Computed values

According to hybrid DFT (HSE06), (Al_MoV_S) pair in suspended monolayer 2H-MoS2 (remark: not checked against measurements) has a formation energy when neutral (from fcc Al, bcc Mo and α-S) of 4.89 eV.
According to rev-vdW-DF2, Mg on S's site in free-standing monolayer 2H-WS2 (remark: not checked against measurements) has a neutral formation energy referenced to hcp Mg and α-S of 3.41 eV.
According to r2SCAN+rVV10, germanium ad-atom on a single freestanding sheet of 2H-phase MoTe2 (remark: not checked against measurements) has a formation energy when neutral (from diamond-structure Ge) of 2.73 eV.
At the rev-vdW-DF2 level, Si on Sn's site in free-standing monolayer SnSe (puckered) (remark: not checked against measurements) shows a formation energy when neutral (from diamond-structure Si and α-Sn) of 1.01 eV.
According to r2SCAN+rVV10, substitutional Ta at the W site in a freestanding 2H-WSe2 monolayer under a compressive biaxial strain of 2% (remark: depends on the cell's size; not checked against measurements) has a charge-neutral formation energy with respect to bcc tantalum and bcc tungsten of -0.62 eV.
According to r2SCAN+rVV10, NO occupying one Se site in an unsupported 1T-phase PtSe2 monolayer (remark: depends on the cell's size; not checked against measurements) has a formation energy when neutral (from N2 gas, O2 gas and solid Se) of 1.31 eV.
According to hybrid DFT (HSE06), a vacancy of Sn beside an adatom of H in free-standing monolayer 1T-SnS2 (remark: a lower bound, as the guest's own compounds aren't counted; not checked against measurements) has an energy of formation when neutral, tin-rich, taking hydrogen from H2 gas of 3.58 eV and an energy of formation when neutral, sulfur-rich, taking hydrogen from H2 gas of 2.23 eV.
According to rev-vdW-DF2, isolated In adatom on an unsupported 1T-ZrSe2 monolayer (remark: depends on the cell's size; not checked against measurements) has a formation energy for q = 0 with μ_In = E(bulk In) of -0.08 eV.
According to hybrid DFT (HSE06), a pair of N-on-Se defects facing each other across a suspended 2H-MoSe2 monolayer (remark: not checked against measurements) has a formation enthalpy of the neutral defect with respect to N2(g) and Se(s) of 3.23 eV.
According to r2SCAN+rVV10, freestanding monolayer h-BN with Hf substituted at the B site (remark: depends on the cell's size; a lower bound, as the guest's own compounds aren't counted; not checked against measurements) has an uncharged-defect formation energy (B-rich, μ_Hf from bulk hcp Hf) of 3.98 eV and an uncharged-defect formation energy (N-rich, μ_Hf from bulk hcp Hf) of 1.29 eV.
According to hybrid DFT (HSE06), an adatom of Si on free-standing monolayer WSi2N4 (remark: not checked against measurements) has a formation energy when neutral (from diamond-structure Si) of 4.07 eV.
According to r2SCAN+rVV10, substitutional Sb on the Se site in freestanding 1T-SnSe2 monolayer (remark: depends on the cell's size; a lower bound, as the guest's own compounds aren't counted; not checked against measurements) has a zero-charge defect formation energy, tin-rich growth conditions, solid Sb as reference phase of 1.16 eV and a zero-charge defect formation energy, selenium-rich growth conditions, solid Sb as reference phase of 1.72 eV.
At the r2SCAN+rVV10 level, an intralayer Co interstitial in free-standing monolayer InSe (remark: not checked against measurements) shows a ΔH_f for q = 0 with hcp Co as the reservoir of 1.85 eV.
At the rev-vdW-DF2 level, F on As's site in free-standing monolayer arsenene (buckled honeycomb) (remark: depends on the cell's size; the same atoms are lower as another defect; not checked against measurements) shows a formation enthalpy of the neutral defect with respect to F2(g) and As(s) of -1.37 eV and a zero-charge defect formation energy with arsenic (μ_As) from the monolayer itself and other species from their elemental references of -1.25 eV.